LaIr2B2C in I4/mmm, (100) surface, 9.6 Å film; hybrid DFT (HSE06); calculated band gap: 0.00 eV
ordered Sn₀.₁₈₇₅Ge₀.₄₃₇₅Si₀.₃₇₅ in R3m, No. 160, neutral Ge self-interstitial, vs. pure elements, 48 atoms/cell; DFT (LDA) (remark: doubtful: it includes the strain energy of another functional's geometry); formation energy: 2.55 eV
NbRh in P2₁/m, No. 11; DFT (r2SCAN); density of states within about 0.2 eV of the Fermi level: 0.683 states/eV per atom; mean Fermi velocity: 4.903 10⁵ m/s
Ti₃Ru₂ in P4/mmm, No. 123, (101) surface plane, t_film = 6.0 Å; DFT (LDA); density of states within about 0.2 eV of the Fermi level: 0.987 states/eV per atom
ordered Mg₀.₅Zn₀.₅La in P4/mmm, No. 123, (110) surface plane, t_film = 5.3 Å; DFT (r2SCAN); mean distance to the nearest neighbour: 3.176 Å; distance between the film's outermost nuclei: 2.917 Å; shortest distance between two atoms: 3.149 Å
Cs2GaH4F in P4/mmm; DFT-PBEsol; volume: 19.5 Å³ per atom
BaH₄O₃ in Pmc2₁, No. 26, neutral vacancy on the H sublattice (site 3 of 3), vs. pure elements, 32 atoms/cell; hybrid DFT (HSE06); formation energy: 3.19 eV
zircon LuVO₄, Ag substituting for vanadium, 16.7% Ag doping; hybrid DFT (HSE06); calculated widest gap near the Fermi level: 2.327 eV; calculated gap between filled and empty levels: 1.682 eV [measured: undoped LuVO4 (I41/amd): band gap = 3.8 eV (single crystal)]
Hf₄Fe, (100)-oriented film, thickness ≈ 12 Å; hybrid DFT (HSE06); net magnetic moment: 0.14 μB per atom
HfPt2O6 in P-31m, (10-11) surface, 12.5 Å film; DFT-PBEsol; surface energy: 1.54 J/m²
LaSbP₂ in Cm, No. 8, (010) surface plane, t_film = 15.9 Å; DFT-PBEsol; ionization potential: 4.35 eV
RbCrSe₂ in R3m, No. 160, neutral vacancy on the Se sublattice (site 1 of 2), vs. pure elements, 28 atoms/cell; DFT (LDA) (remark: doubtful: it includes the strain energy of another functional's geometry); formation energy: 3.27 eV
Te₂Br in Pnma, No. 62; BEEF-vdW; calculated widest gap near the Fermi level: 0.319 eV; calculated gap between filled and empty levels: 0.319 eV [measured: Te2Br (phase not stated): band gap = 0.6 eV (single crystal, electrical conductivity vs temperature)]
Mg₃La₂Co₂ in C2/m, No. 12, (100) surface plane, t_film = 9.9 Å; DFT (r2SCAN); calculated band gap: 0.00 eV
Ta₃Ir₄Al in P4/mmm, No. 123; DFT (r2SCAN); density of states within about 0.4 eV of the Fermi level: 0.577 states/eV per atom
Zr₃Se₄Te₂ in C2/m, No. 12; rVV10 (remark: without LO-TO splitting); highest zone-center phonon frequency: 228 cm⁻¹